| Crystal | Space group | Case | Method | Result |
|---|---|---|---|---|
| ScIn2P2As | P-6m2 | - | r²SCAN+D3(BJ) | ΔH_f -0.38 eV/atom |
| Co₃Nb₄O₁₂F₂ | R3̄m, rhombohedral | - | DFT-r2SCAN | magnetic moment 0.14 μ_B/atom |
| NbO₂ | P4₂/mnm, tetragonal | in the unit cell of VO₂ | WC | density of states within about 0.2 eV of the Fermi energy 0.501 states/eV per atom |
| CdCl₂ | - | 2D form, +3% in-plane uniaxial strain perpendicular to the shortest lattice vector, other dimensions fixed | DFT-PBE | ionization potential 8.03 eV |